Computed values

Calculations on SnPbRb2O4 (space group Pmn2_1) with r2SCAN yield a shortest Sn–O bond length of 1.95 Å, a shortest Pb–O bond length of 2.16 Å and a shortest Rb–O bond length of 2.79 Å.
With r2SCAN+rVV10, we obtain for VTe2 (space group R3m) a shortest V–Te bond length of 2.71 Å.
With r2SCAN, we obtain for half-Heusler LiMgP (space group F-43m) a shortest Li–P bond length of 2.59 Å and a shortest Mg–P bond length of 2.59 Å.
Calculations on WMn3Pt12 (space group P4/mmm) with r2SCAN yield a shortest Mn–Pt bond length of 2.73 Å, a Pt–Pt nearest-neighbor distance of 2.74 Å and a shortest W–Pt bond length of 2.74 Å.
Calculations on Hf3PaNa4S8 (space group R-3m) with r2SCAN yield a shortest Hf–S bond length of 2.60 Å, a shortest Pa–S bond length of 2.72 Å and a shortest Na–S bond length of 2.75 Å.
With r2SCAN, we obtain for SnRh2BaSb (space group P4/nmm) a shortest Rh–Sb bond length of 2.67 Å, a shortest Rh–Sn bond length of 2.70 Å and a shortest Ba–Rh bond length of 3.52 Å.
With r2SCAN, we obtain for Hf2VMn3 (space group R-3m) a shortest V–Mn bond length of 2.50 Å and a shortest Hf–Mn bond length of 2.92 Å.
Calculations on Be2RaH6 (space group C2/c) with r2SCAN yield a shortest Be–H bond length of 1.41 Å and a shortest Ra–H bond length of 2.67 Å.
Calculations on PdNi4Ta (space group F-43m) with r2SCAN yield a Ni–Ni nearest-neighbor distance of 2.33 Å, a shortest Ni–Pd bond length of 2.74 Å and a shortest Ta–Ni bond length of 2.74 Å.
Calculations on TaTi2ZrN4 (space group P2/m) with r2SCAN yield a shortest Ti–N bond length of 2.12 Å, a shortest Ta–N bond length of 2.20 Å and a shortest Zr–N bond length of 2.24 Å.
With r2SCAN, we obtain for Pd3NiTi (space group C2/m) a shortest Ti–Ni bond length of 2.54 Å, a shortest Ti–Pd bond length of 2.59 Å and a Pd–Pd nearest-neighbor distance of 2.67 Å.
With r2SCAN, we obtain for Bi2Sn4In5 (space group C2/m) a shortest Sn–Bi bond length of 3.12 Å, a shortest In–Bi bond length of 3.16 Å, a Sn–Sn nearest-neighbor distance of 3.21 Å and an In–In nearest-neighbor distance of 3.25 Å.